Calculated properties

Formula & Symmetry & Case & Functional & Result \\
\hline
Se10 W4 Zr1 & P$\bar{3}$m1, #164 & in the ZrTi$_4$Se$_{10}$ lattice & HSE06 & density of states N(E) averaged over approximately E$_F$ ± 0.4 eV 0.305 states/eV per atom \\
NpNi2 & R-3m & +1.5% uniaxial strain along [0001] & HSE06 & density of states N(E) averaged over approximately E$_F$ ± 0.4 eV 0.393 states/eV per atom \\
Sn5SiGe6 & P3m1 & - & MS-B86bl & density of states N(E) averaged over approximately E$_F$ ± 0.4 eV 0.067 states/eV per atom \\
C2 Cr1 Mo2 N2 Nb1 & P$\bar{3}$m1, #164 & - & SG4 & density of states N(E) averaged over approximately E$_F$ ± 0.4 eV 0.409 states/eV per atom \\
Ga3 Mn5 & I4/mcm, #140 & - & PBEsol & density of states N(E) averaged over approximately E$_F$ ± 0.4 eV 0.855 states/eV per atom; spin polarisation in the vicinity of the Fermi level 12.02 %; highest spin moment of any atom 2.319 Bohr magnetons \\
Co1 Ni4 Pt1 W6 & Amm2, #38 & - & HSE06 & density of states N(E) averaged over approximately E$_F$ ± 0.4 eV 0.514 states/eV per atom \\
Co3 Hg1 Zn2 Zr3 & Amm2, #38 & - & HSE06 & density of states N(E) averaged over approximately E$_F$ ± 0.4 eV 0.425 states/eV per atom; spin polarisation in the vicinity of the Fermi level 14.30 %; highest spin moment of any atom 1.810 Bohr magnetons \\
O8 Ru2 Ta1 V1 & Imm2, #44 & - & BLYP & density of states N(E) averaged over approximately E$_F$ ± 0.4 eV 0.445 states/eV per atom \\